First-principles data

Calculations on BH adsorbed on Ru(0001) with r2SCAN+rVV10//rev-vdW-DF2 (remark: the same calculation in rev-vdW-DF2 missed its lab check) yield a formation energy w.r.t. BH3(g) + H2(g) of -1.84 eV.